DFT results

Formula  Space group  System  Theory  Remark  Result
hexagonal SiC  P6_3mc  interstitial carbon at the basal 30° Shockley partial with an silicon core, 4H polytype, Burgers vector 1/3⟨1-100⟩, line along ⟨11-20⟩, glide plane (0001), core structure: glide set, with its core atoms paired along the line, one defect per 12.3 Å of line  r²SCAN  this method missed its lab check in Si  defect–dislocation binding energy at midgap EF, q = +1 at the core and q = 0 in the bulk, positive for attraction 2.13 eV; binding energy to the dislocation in charge state +2 (positive = attractive) 2.28 eV; binding energy to the dislocation in charge state +1 (positive = attractive) 2.30 eV; binding energy to the dislocation in charge state 0 (positive = attractive) 2.17 eV; binding energy to the dislocation in charge state -1 (positive = attractive) 2.61 eV
cubic Si  Fd-3m  Si vacancy at the interstitial-type Frank partial dislocation, Burgers vector 1/3⟨111⟩, line along ⟨110⟩, fault plane (111), core structure: 5/7 ring, with every atom fourfold, one defect per 15.4 Å of line  HSE06 on r2SCAN geometries  the same calculation in r2SCAN missed its lab check  dislocation binding energy for a Fermi level 0.19 eV above the valence band maximum, positive if attractive 2.87 eV; dislocation binding energy for a Fermi level 0.8 eV above the valence band maximum, positive if attractive 2.71 eV
GaAs  F-43m  As vacancy at the Ga core of the 30° Shockley partial, Burgers vector 1/6⟨112⟩, line along ⟨110⟩, glide plane (111), core structure: glide set, with its core atoms paired along the line, one defect per 16.0 Å of line  HSE06 on r2SCAN geometries  the same calculation in r2SCAN missed its lab check in Si; includes the potential of a charged line, which depends on the cell  dislocation binding energy for a Fermi level 0.42 eV above the valence band maximum, positive if attractive 1.16 eV; dislocation binding energy for a Fermi level 1.27 eV above the valence band maximum, positive if attractive 0.88 eV